Computed values

Q: What does hybrid DFT (HSE06) give for an O vacancy with added H near the interface of amorphous Al2O3 on amorphous SiO2 (0.6 Å into the amorphous Al2O3 from interface 1) (remark: one site in one model; one charge is only metastable; the passivant doesn't stay bonded at the defect; includes a wider rearrangement of the stack; its depth differs with its charge; this method missed its lab check)?
A: The thermodynamic charge-state transition energy (+2/+1) measured from the valence band top of amorphous Al2O3 is -1.23 eV.